Q: What does GFN1-xTB (tight binding) give for wurtzite BP (biaxially strained by +2% in the (0001) plane, cell otherwise fixed)?
A: The energy relative to the unstrained cell is 12.44 meV/atom and the mean in-plane stress, positive in tension is 7.949 GPa.

Q: What does rSCAN give for the scandium aluminum nitride Sc2AlN3 in P-3m1, no. 164 (+1% uniaxial strain parallel to [1-100])?
A: The energy relative to the unstrained cell is 1.138 meV/atom and the uniaxial stress, positive in tension is 3.717 GPa.